Simulation summary

Sr₂AuAs (R3̄m, #166) by r2SCAN → lowest optical phonon frequency at Γ (imaginary shown as negative) 60.52 cm-1
Ag2ZnCl4 (I-42m) by GFN1-xTB (tight binding) → lowest optical phonon frequency at Γ (imaginary shown as negative) 40.90 cm-1
Ti₄MoPd (P4/mmm, #123) by MACE-MPA-0 (machine-learned potential) → lowest optical phonon frequency at Γ (imaginary shown as negative) 86.04 cm-1
BiGaSeTe₂ (R3̄m, #166) by rVV10 → lowest optical phonon frequency at Γ (imaginary shown as negative) -44.78 cm-1